| Compound | Symmetry | Case | Functional | Remark | Result |
|---|---|---|---|---|---|
| LiPtNiGa | F-43m | - | LDA | - | average DOS within approximately ±0.2 eV of the Fermi level 0.427 states/eV per atom; mean magnitude of the group velocity on the Fermi surface 5.505 10⁵ m/s |
| Fr2NaLiTe2 | P-4m2, no. 115 | - | r2SCAN | - | reciprocal of the direction-averaged inverse hole effective mass 0.858 m0 |
| C4H10Se | P1 | +1.5% biaxial strain in the (010) plane, other dimensions held | DD-r2SCANH | - | computed VBM–CBM gap 6.70 eV |
| Hg3Zn5S5Se3 | P3m1, no. 156 | under biaxial strain of +1% in the (0001) plane, other dimensions fixed | PBEsol | - | computed VBM–CBM gap 0.00 eV |
| Mo2CrTiN4 | P-3m1, no. 164 | - | PBEsol | without LO-TO splitting | highest optical phonon frequency at Γ 617 1/cm |
| TaNi3 | P6_3/mmc, no. 194 | - | r2SCAN | - | average DOS within approximately ±0.2 eV of the Fermi level 0.487 states/eV per atom; G_H 104.2 GPa; Young's modulus E in the Hill approximation 273.6 GPa; elastic constant C11 423.6 GPa; elastic constant C12 170.6 GPa; elastic constant C13 147.3 GPa |
| RePd5 | Cmmm, no. 65 | -2.4% biaxial strain parallel to (001) | r2SCAN | - | mean atomic volume 14.4 Å³/atom |
| CdPb4Se5 | I4/mmm, no. 139 | +1% biaxial strain parallel to (110) | MACE-MPA-0 (machine-learned potential) | - | elastic strain energy 1.705 meV per atom; average in-plane stress (tensile positive) 0.912 GPa |
| Cd3Ag2Zn | Cmmm, no. 65 | - | MACE-MPA-0 (machine-learned potential) | - | mean atomic volume 19.2 Å³/atom |
| C12H12S4 | P2_1/c, no. 14 | P = 2 GPa | r2SCAN+D4 | - | computed min. direct gap 1.371 eV |
| CdOsF6 | R-3, no. 148 | - | v2-sregTM | doubtful: the average over energy may be far from the value at the Fermi level itself, and can even change the other way | average DOS within approximately ±0.2 eV of the Fermi level 0.640 states/eV per atom |
| PdNiInSn | P4mm, no. 99 | -1.2% [001] uniaxial strain | r2SCAN | - | average DOS within approximately ±0.2 eV of the Fermi level 0.362 states/eV per atom; mean magnitude of the group velocity on the Fermi surface 6.886 10⁵ m/s; elastic strain energy 1.206 meV per atom; uniaxial stress (+ tensile, − compressive) -1.811 GPa |
| CdCuAs | I4_1md, no. 109 | - | PET-OMat-S (machine-learned potential) | - | mean atomic volume 19.4 Å³/atom |
| MgIn2Se4 | P-42m | - | HSE06 | - | computed VBM–CBM gap 2.06 eV |
| Cd4Te3Se | P-43m, no. 215 | -1.6% biaxial strain parallel to (001) | PBEsol | - | computed VBM–CBM gap 0.50 eV |
| hexagonal Ni3N | - | - | LDA | - | computed VBM–CBM gap 0.00 eV |
| Ca3PtPd8 | R-3m | - | r2SCAN | - | bulk modulus B 122 GPa |
| PSnF7 | P-1 | - | r2SCAN+rVV10+SOC | doubtful | electron effective mass 2.31 m0 |
| NaLaHf2O6 | P4/mmm, no. 123 | - | SCAN | doubtful: it includes the strain energy of another functional's geometry | E_f -3.61 eV per atom |
| Pt6Mn5Fe | C2/m, no. 12 | - | PBEsol | not the ground state | unit-cell edge length a 9.144 angstrom; b 5.523 angstrom; lattice parameter c 8.101 angstrom; density ρ 14.59 g/cm³; mean nearest-neighbor separation 2.630 angstrom; conventional unit-cell parameter β 123.4 ° |
| Sr2UCdO6 | Fm-3m, no. 225 | - | r2SCAN+D3(BJ) | - | E_f -2.87 eV per atom |
| NaLu2NbO6 | R3, no. 146 | R3 configuration, 12% heteroatomic pairs | B3PW91 | - | computed VBM–CBM gap 2.93 eV |
| PtNi | Pmmn, no. 59 | -1% [001] uniaxial strain | EAM (force field) | - | mean atomic volume 12.7 Å³/atom |
| Pb2Hg3S2Te3 | Imm2 | at 6 GPa | PET-OMAD-S (machine-learned potential) | - | mean atomic volume 24.1 Å³/atom |
| NaInTe | Cmcm, no. 63 | - | PBEsol | - | mean atomic volume 31.1 Å³/atom |
| SrSc2FeO6 | R-3 | - | HSEsol | - | maximum local spin moment 2.040 Bohr magnetons |
| YFe2C2 | I4/mmm, no. 139 | - | PBEsol | without LO-TO splitting | highest optical phonon frequency at Γ 599 1/cm |
| Mg2GeSiO6 | Cc, no. 9 | - | LDA | - | reciprocal of the direction-averaged inverse hole effective mass 2.334 m0 |
| Hf4Fe4Cu2Rh2AlIn3 | Fmm2, no. 42 | +0.5% biaxial strain parallel to (001) | PBEsol | - | longest center-to-vertex distance in the Al coordination polyhedron 2.638 angstrom; strain along the (001) plane normal -0.574 % |
| CoNiAl2 | Fm-3m, no. 225 | - | r2SCAN | doubtful | mean magnitude of the group velocity on the Fermi surface 8.620 10⁵ m/s |
| Sr6Ga2O | Fm-3m, no. 225 | - | HSE06 | - | mean atomic volume 32.6 Å³/atom |
| CoPdNi4 | C2/m, no. 12 | -3% [100] uniaxial strain | PET-OMat-S (machine-learned potential) | - | elastic strain energy 4.440 meV per atom; uniaxial stress (+ tensile, − compressive) -3.898 GPa |